Simulation summary

TlZrS2Cl [P2_1/m, no. 11]
functional: HISS
remark: doubtful
m_e*: 0.91 m_e